Simulation summary

amorphous Ga-Zn-O with Ga:Zn = 5:1, O atom (neighbours Ga at 1.88 Å (which has 5 O), Ga at 1.93 Å (4 O), Ga at 1.94 Å (4 O); 2.35 Å from the defect) at interstitial H (charge -1; as H on metal; nearest metals Ga at 1.7 Å, Ga at 1.9 Å, Ga at 2.7 Å, Ga at 3.3 Å and Ga at 3.4 Å)
functional: HSE06 ΔSCF on r²SCAN geometries
remark: not checked against measurements; a learned potential made the glass; usually not the lowest form at this charge; without the cell's charged background, about 0.2 eV higher per unit of positive charge
O 1s binding energy relative to the average for oxygen in the defect-free film: -0.39 eV

NbAl3 [I4/mmm], vacancy-assisted Zn migration, Al-site substitutional–vacancy pair, vacancy also on the Al site
functional: DFT-r2SCAN
remark: not checked against measurements
impurity–vacancy binding energy (positive if attractive): -0.07 eV